At the PBE+D3 level, La2AlGaO6 (C2/m) shows a formation energy of -3.11 eV/atom.
According to PBE+D3(BJ), In6Al5GaS6Se6 (P31m) has a formation energy of -0.62 eV/atom.
At the PBEsol level, SnGeSi4 (Imm2) shows a formation energy of 0.09 eV/atom.
At the AM05 level, InGa2Al2Sb2As3 (Cm) (remark: doubtful: it includes the strain energy of another functional's geometry) shows a formation energy of -0.21 eV/atom.
According to rVV10, GeSb2Se2Te2 (R3m) has a formation energy of -0.17 eV/atom.
At the PBEsol level, Sc2InN3 (P-3m1) (remark: doubtful: it includes the strain energy of another functional's geometry) shows a formation energy of -1.30 eV/atom.
At the r2SCAN level, an ultrathin sheet of ScAgP2S6 (P-31c) (1 layer) (remark: doubtful: it includes the strain energy of another functional's geometry) shows a formation energy of -0.79 eV/atom.
According to r2SCAN+rVV10, ScAlO3 (R3c) has a formation energy of -3.60 eV/atom.